Calculated properties

Calculations on HfN (P63/mmc) (started as NiAs type) with DFT-LDA yield a DOS near E_F (about ±0.2 eV) of 0.363 states/eV per atom and a Fermi-surface average of v_F of 4.989 10⁵ m/s.
Calculations on Ni3Se2 (Cmcm) with DFT (PBEsol) yield a calculated E_g of 0.00 eV.
With HSE06@PBE, we obtain for In2Ga2P3As (Pm) (-0.75% biaxial strain in the (001) plane) a calculated minimum direct band gap of 1.009 eV.
With SCAN+rVV10, we obtain for TiSnTaS6 (P3m1) a DOS near E_F (about ±0.2 eV) of 0.294 states/eV per atom.
With HSE06 hybrid DFT, we obtain for VNiSi (Pnma) a mean atomic volume of 11.8 A^3/atom.
Calculations on MoCu3Se4 (P-43m) with DFT-LDA yield a K_0 of 41 GPa.
With HSE06+D3, we obtain for fcc Ar (Fm-3m) (at 1.5 GPa) a mean atomic volume of 32.4 A^3/atom.
With DFT (PBEsol), we obtain for CuAgSbO3 (Pc) a heat of formation of -0.78 eV atom⁻¹.
Calculations on Au3Bi (I4/mmm) with r2SCAN meta-GGA yield a DOS near E_F (about ±0.2 eV) of 0.379 states/eV per atom and a Fermi-surface average of v_F of 7.459 10⁵ m/s.
With r2SCAN meta-GGA, we obtain for CdCo7O8 (P3m1) (remark: not the ground state) a mean atomic volume of 12.2 A^3/atom.
Calculations on Mn2RuAuSb2 (P-4m2) with DFT-LDA yield a mean atomic volume of 19.0 A^3/atom.
Calculations on Al3PO7 (R3m) with PBEsol+D3(BJ) yield a directionally averaged hole effective mass (harmonic mean) of 2.829 m₀.
Calculations on Sc3IrO6 (R-3) (-1% biaxial strain in the (0001) plane) with SevenNet-l3i5 (machine-learned potential) yield a total energy per atom referenced to zero strain of 1.488 meV/atom and an average in-plane stress (tensile positive) of -1.978 GPa.
Calculations on Ru3Ir3Co (Cm) (spins parallel) with DFT (PBEsol) yield a calculated E_g of 0.00 eV.
Calculations on Co5Al4Ge (P4/mmm) with MS-B86bl yield a magnetic moment per atom of 0.17 Bohr magnetons per atom.
Calculations on In6TaVO8 (Pmm2) (-0.8% biaxial strain in the (001) plane) with r2SCAN meta-GGA yield a calculated E_g of 1.34 eV.
With r2SCAN meta-GGA, we obtain for Fe2Li6CuAg (Cm) (on the lattice of Fe2Pd6CuAg) a mean nearest-neighbour (NN) spacing of 2.532 Å and an average distance from the Li site to its 12 nearest neighbors of 2.779 Å.
Calculations on Mn3Au5 (Cmmm) (at 6 GPa) with HSE06 hybrid DFT yield a DOS near E_F (about ±0.2 eV) of 0.322 states/eV per atom, a degree of spin polarisation around E_F of -27.71 % and a largest local magnetic moment (spin contribution) of 4.533 Bohr magnetons.
With MACE-MPA-0 (machine-learned potential), we obtain for FeRhAu (P4/nmm) (remark: without LO-TO splitting) a highest Γ-point phonon frequency of 215 1/cm.
With DFT (PBEsol), we obtain for Mg2HgCdTe4 (P3m1) a threshold energy for strong absorption (10 per micrometer) of 2.210 eV, a R(589 nm) of 28.67 %, a refractive index at 589 nm of 3.253, an extinction coefficient κ (λ = 589 nm) of 0.392, a refractive index at 193 nm of 1.327 and an extinction coefficient κ (λ = 193 nm) of 2.201.
Calculations on YGeNO2 (I212121) with MACE-MPA-0 (machine-learned potential) yield a Hill shear modulus of 64.39 GPa, a VRH Young's modulus of 172.0 GPa, a ν (Hill average) of 0.336, a polycrystalline longitudinal elastic wave velocity v_l of 6.551 km/s, a v_t (polycrystal) of 3.257 km/s and an elastic Debye temperature θ_D of 484.1 K.
Calculations on Sc4SbTe4 (C2/m) (+2% uniaxial strain along [001]) with r2SCAN meta-GGA yield a DOS near E_F (about ±0.2 eV) of 0.330 states/eV per atom, a total energy per atom referenced to zero strain of 2.125 meV/atom and a stress along the uniaxial loading direction (positive for tension) of 1.202 GPa.
With M06-SX, we obtain for BeSe (P-3m1) (on the lattice of BeS) a m_e* of 0.44 m₀.
With vdW-DF2, we obtain for Sn4GeSiC2 (Pm) a DOS near E_F (about ±0.2 eV) of 0.198 states/eV per atom.